DFT results

BEEF-vdW predicts that a two-dimensional (2D) nanosheet of CdMn2Br6 in P-31m, No. 162 (1L) has a conduction-band effective mass of 1.77 m₀. GGA-PBEsol gives NaCeSe2 in R-3m, No. 166 a maximum spin magnetic moment on a single atom of 0.926 μ_B. GGA-PBEsol predicts that TiW2NbO8 in Cmmm, No. 65 has a θD from elastic constants of 567.0 K. HSE06+D3(BJ) predicts that neutral antisite Mo on the Ti sublattice in TiMo3S6Se2 in Pmm2, No. 25 (48-atom supercell, referenced to the pure elements) (remark: doubtful: it includes the strain energy of another functional's geometry) has a formation energy E_f of 0.7 eV. LDA (VWN) gives a Zn-on-Co substitution (site 1 of 6) in CoPd in P3m1, No. 156 (16.7% Zn substitution) a DOS within ~0.4 eV of EF of 1.120 states/eV per atom, a spin polarization near EF of -44.82 %, a M_tot per cell of 9.943 μ_B and a maximum spin magnetic moment on a single atom of 1.853 μ_B. PET-MAD-S 1.6+D3(BJ) (machine-learned potential) predicts that ordered Hf0.6Ti0.4S2 in C2/m, No. 12 has an atomic volume of 21 Å³/atom. AM05 gives a Nb-on-Ta substitution (12-fold site) in Ta3B4 in Immm, No. 71 (sublattice concentration 1/15) a DOS within ~0.4 eV of EF of 0.274 states/eV per atom. DD-r2SCANH gives a neutral Ca-on-Sb antisite in Ca2Sb2O7 in Fd-3m (44-atom cell) a calculated largest energy gap near the Fermi level of 1.849 eV, a calculated HOMO-LUMO gap of 1.158 eV, a M_tot per cell of 3 μ_B and a maximum spin magnetic moment on a single atom of 0.847 μ_B. When undoped Ca2Sb2O7 (weberite, Imma) is measured, the band gap is 3.9 eV.